Computed values

β-gallium(III) oxide, C_{O}–S_{O} pair, charge +1, spin 1/2, on the O site with 3 Ga at a mean 1.91 Å and the O site with 3 Ga at a mean 1.91 Å, about C1 symmetry, nucleus: Ga with 5 O at 1.92 to 2.09 Å and 1 S at 2.35 Å, 3.32 Å from the atom with the most spin by HSE06 (remark: this charge is never the stable one; the isotropic part lacks core polarization) -> ⁶⁹Ga isotropic hyperfine coupling 48.6 MHz, axial hyperfine coupling constant b of ⁶⁹Ga (with A∥ = a + 2b) 3.31 MHz
wurtzite gallium(III) nitride, Sn_{Ga}–Fᵢ pair, charge +1, spin 1/2, about C1 symmetry, nucleus: Ga with 4 N at 1.92 to 1.97 Å, 1.94 Å from the atom with the most spin by PBEsol on HSE06 geometries (remark: the isotropic part lacks core polarization) -> ⁶⁹Ga isotropic hyperfine coupling -65.6 MHz, axial hyperfine coupling constant b of ⁶⁹Ga (with A∥ = a + 2b) -1.42 MHz
zinc-blende GaAs [F-43m], As on Ga's site next to Ga on As's site, charge -1, spin 1/2, about C3v symmetry, nucleus: Ga with 1 Ga at 2.39 Å and 3 As at 2.47 to 2.50 Å, 4.63 Å from the atom with the most spin, mean of 3 alike by HSE06 (remark: this charge is never the stable one; rough, as it's sensitive to the k-mesh; the isotropic part lacks core polarization) -> ⁶⁹Ga isotropic hyperfine coupling -9.34 MHz, axial hyperfine coupling constant b of ⁶⁹Ga (with A∥ = a + 2b) 0.47 MHz